Simulation summary

Compound; Symmetry; Theory; Result
TbCuZn2; #63; r²SCAN; formation energy from the elements -0.36 eV/atom
Li2TiSiO5; P4/nmm; r²SCAN+rVV10, averaged at 300 K; mean hole effective mass mh* 1.60 m0